Computed values

| Formula | Space group | Case | Theory | Remark | Result |
|---|---|---|---|---|---|
| monoclinic HfO$_2$ | - | H–Sn complex (H$_{\mathrm{i}}$–Sn$_{\mathrm{Hf}}$), N↑ − N↓ equivalent to 0 μB at q = +1 and 1 μB at q = 0 | HISS + one-dimensional multiphonon theory with HSE06 coupling | one charge is never the lowest (negative U); from an extrapolated curve; near or past the s-wave limit, so it only shows fast capture; such values missed their lab check badly, and real capture can be far faster | σ$_n$(T = 300 K) for direct multiphonon capture of an electron at a defect of charge +1 6.6e-13 cm² |
| α-Al2O3 | R-3c | interstitial Al, net spin 1 μB at charge 0 and 0 μB at charge -1, in a metastable form at charge -1 | r2SCAN + one-dimensional multiphonon theory with HSE06 coupling | the carrier changes its orbital on the way; such values missed their lab check badly, and real capture can be far faster | σ$_n$(T = 300 K) for direct multiphonon capture of an electron at a defect of charge 0 2.6e-17 cm² |
| wurtzite GaN | P6$_3$mc | vacancy–Al complex (Vac$_{\mathrm{Ga}}$–Al$_{\mathrm{Ga}}$), N↑ − N↓ equivalent to 2 μB at q = -1 and 1 μB at q = -2 | HISS + one-dimensional multiphonon theory with HSE06 coupling | from an extrapolated curve; other routes probably dominate; such values missed their lab check badly, and real capture can be far faster | hole capture cross section by direct multiphonon emission at 300 K for the defect in charge state -2 2e-21 cm² |
| anatase TiO$_2$ | I4$_1$/amd | substitutional N impurity at the O site, N↑ − N↓ equivalent to 0 μB at q = +5 and 1 μB at q = +4 | DD-r2SCAN + one-dimensional multiphonon theory with HSE06 coupling | it has rearranged away from the named sites; one charge is never the lowest (negative U); the host also self-traps holes; such values missed their lab check badly, and real capture can be far faster | hole capture cross section by direct multiphonon emission at 300 K for the defect in charge state +4 4.2e-20 cm² |
| wurtzite AlN | P63mc | Pd on Al's site, net spin 1 μB at charge -2 and 0 μB at charge -3 | r2SCAN + one-dimensional multiphonon theory with HSE06 coupling | the carrier changes its orbital on the way; such values missed their lab check badly, and real capture can be far faster | σ$_n$(T = 300 K) for direct multiphonon capture of an electron at a defect of charge -2 2e-20 cm² |
| rutile SnO$_2$ | - | substitutional Os impurity at the Sn site, N↑ − N↓ equivalent to 3 μB at q = +1 and 2 μB at q = 0 | HISS + one-dimensional multiphonon theory with HSE06 coupling | such values missed their lab check badly, and real capture can be far faster | σ$_n$(T = 300 K) for direct multiphonon capture of an electron at a defect of charge +1 6e-16 cm² |
| 4H-SiC | - | C–Mg complex (C$_{\mathrm{i}}$–Mg$_{\mathrm{Si}}$), Si_k site, net magnetic moment 1 μB when the charge is -1 and 0 μB when it is -2 | HSE06 + one-dimensional multiphonon theory | such values missed their lab check badly, and real capture can be far faster | σ$_n$(T = 300 K) for direct multiphonon capture of an electron at a defect of charge -1 6.7e-17 cm²; σ$_n$(T = 150 K) for direct multiphonon capture of an electron at a defect of charge -1 1.9e-17 cm²; σ$_n$(T = 450 K) for direct multiphonon capture of an electron at a defect of charge -1 1.1e-16 cm²; direct multiphonon electron capture coefficient at 300 K for the defect in charge state -1 1.3e-09 cm³/s; thermal activation energy of σ$_n$ near 300 K, electron capture at q = -1 0.04 eV |
| β-Ga$_2$O$_3$ | C2/m | H–N complex (H$_{\mathrm{i}}$–N$_{\mathrm{O}}$), at the O site with 3 Ga neighbors (average distance 1.87 Å), spin moment 1 μB in the +1 charge state and 0 μB in the 0 charge state, with the 0 charge state in a metastable structure | HSE06 + one-dimensional multiphonon theory | one charge is never the lowest (negative U); other routes probably dominate; such values missed their lab check badly, and real capture can be far faster | σ$_n$(T = 300 K) for direct multiphonon capture of an electron at a defect of charge +1 3e-17 cm²; σ$_n$(T = 150 K) for direct multiphonon capture of an electron at a defect of charge +1 4.6e-17 cm²; σ$_n$(T = 450 K) for direct multiphonon capture of an electron at a defect of charge +1 2.5e-17 cm²; direct multiphonon electron capture coefficient at 300 K for the defect in charge state +1 6.7e-10 cm³/s; thermal activation energy of σ$_n$ near 300 K, electron capture at q = +1 -0.01 eV |
| ZB GaAs | - | substitutional Rh impurity at the Ga site, N↑ − N↓ equivalent to 0 μB at q = +2 and 1 μB at q = +1 | HISS + one-dimensional multiphonon theory with HSE06 coupling | one charge would lose its carrier to a band; such values missed their lab check badly, and real capture can be far faster | hole capture cross section by direct multiphonon emission at 300 K for the defect in charge state +1 9.2e-17 cm² |